## AlInCu$_{2}$Co$_{2}$ in P-6m2
PET-OMat-S (machine-learned potential) results
wavenumber of the lowest-lying optical phonon at the Brillouin zone centre (negative if imaginary): -76.21 1/cm

## Fe4GeSi3 in R3
r2SCAN results
net magnetic moment μ: 0.56 μB per atom

## PdPtSe$_{4}$ in P2$_{1}$/c, +3% uniaxial strain along [010]
rev-vdW-DF2 results
remark: doubtful
b-axis lattice constant: 8.025 Å

## LaRh3 in R-3m, -2% uniaxial strain along [11-20]
PET-OMat-S (machine-learned potential) results
E(ε) − E(0): 3.083 meV per atom
σ$_{uniaxial}$ (tensile > 0): -2.808 GPa

## Lu2PBi in R-3m
LDA results
near-Fermi-level density of states (DOS, window half-width ≈ 0.2 eV): 0.336 states/eV per atom
Fermi-surface average of v$_{F}$: 5.456 10⁵ m/s

## cubic SrSnO3 in Pm-3m
PBEsol results
m$_{e}$*: 0.20 m0

## CuI, ultrathin sheet, +1.5% uniaxial strain in its plane, at right angles to a shortest lattice vector
PBE results
E(ε) − E(0): 0.472 meV per atom
σ$_{2D}$ (uniaxial, tensile positive): 0.308 N/m

## cubic AlAs, +1.2% uniaxial strain along [001]
CHGNet 0.3.0 (machine-learned potential) results
E(ε) − E(0): 0.166 meV per atom
σ$_{uniaxial}$ (tensile > 0): 0.144 GPa